{"compound": "ScGe2TaO6", "space_group": "No. 38", "method": "TPSS", "volume per atom [Å3/atom]": 13.4}
{"compound": "Au2Ni3Sn2", "space_group": "Cm", "method": "PBE", "volume per atom [Å3/atom]": 17.0}
{"compound": "SrPbTi2O6", "space_group": "P4/mmm", "method": "PBEsol", "remark": "doubtful: it includes the strain energy of another functional's geometry", "ΔE_f [eV atom⁻¹]": -2.78}
{"compound": "antiperovskite tetramanganese nitride", "method": "r2SCAN", "remark": "doubtful", "ΔE_f [eV atom⁻¹]": -0.21, "expt.": "formation enthalpy = -31.2 kcal/mol (298 K)"}